Simulation summary

TiV5 (C2/m), (110) surface, 10.9 Å film by HSEsol (remark: doubtful: it includes the strain energy of another functional's geometry) → surface energy σ 2.57 J/m^2
Sr2TaO4 (I4/mmm, No. 139), neutral tantalum self-interstitial, 35-atom cell by DFT-r2SCAN (remark: doubtful: the average over energy may be far from the value at the Fermi level itself, and can even change the other way) → density of states within about 0.4 eV of the Fermi energy 0.163 states/eV per atom
ScAsO3 (R3m, No. 160), neutral vacancy on the scandium sublattice, 35-atom cell by DFT-HSE06 → calculated max. energy gap near EF 4.267 eV, calculated E_LUMO − E_HOMO 0.452 eV, total spin magnetic moment of the cell 1 μB, largest atomic spin magnetic moment 0.184 μB
PdAu4In2 (Cmmm, No. 65), cadmium substituting for indium, 1 in 8 by HSE12s → density of states within about 0.4 eV of the Fermi energy 0.301 states/eV per atom
In2CdGa5Se6S2 (Cm), far pair by r2SCAN+D3(BJ) (remark: doubtful: the reference from which the result counts may be unsound) → pair binding energy (negative = bound) 0.108 eV
MgFeNi2C (P4/mmm, No. 123) by SevenNet-l3i5 (machine-learned potential) → elastic stiffness c44 34.46 GPa, Poisson's ratio (Hill) 0.330, longitudinal sound velocity vl (polycrystalline) 6.090 km/s, vt (polycrystal) 3.069 km/s, Debye temperature from elastic wave velocities 455.0 K
Bi2Sb2Ga2Te9 (C2/m, No. 12) by rev-vdW-DF2 → volume per atom 31.7 Å³ per atom
Zr2Rh2Ag (P4/mbm, No. 127), (100) surface plane, 7.5 Å film by DFT-r2SCAN → average nearest-neighbor distance 2.708 angstrom, slab thickness between the outermost nuclei 5.853 angstrom, min. internuclear distance 2.646 angstrom
SrAu2AgAl2, (11-20) thin film, about 9 Å thick, with Cd for the outermost Ag by DFT-PBEsol (remark: doubtful) → density of states within about 0.2 eV of the Fermi energy 0.448 states/eV per atom
MgAg6Bi (P-6m2, No. 187), neutral antisite bismuth on the silver sublattice (site 2 of 2), 24-atom cell, from the pure elements by DFT-PBEsol (remark: doubtful) → formation energy E_f 0.51 eV
Cu2ZnO4 (R3m, No. 160) by r2SCAN+SOC → density of states within about 0.4 eV of the Fermi energy 0.648 states/eV per atom
Zr4CN3 (P-3m1, No. 164) by PET-MAD-S 1.6 (machine-learned potential) → formation energy per atom -1.70 eV atom⁻¹
LaRuNiGa2 (P4/nmm, No. 129), neutral antisite ruthenium on the gallium sublattice (5-fold site), 30-atom cell by DFT-HSE06 → density of states within about 0.4 eV of the Fermi energy 0.509 states/eV per atom
PdCuAl2 (Fm-3m), (110) surface, 8.5 Å film by r2SCAN+SOC (remark: doubtful: it includes the strain energy of another functional's geometry) → surface energy σ 1.26 J/m^2
TiTa6Nb2 (P-3m1, No. 164), (11-20) surface plane, 4.6 Å film by DFT-HSE06 → calculated bandgap 0.00 eV
CuAsF5 (C2/c, No. 15) by HSE06+D3(BJ) (remark: not the ground state; doubtful) → calculated max. energy gap near EF 4.290 eV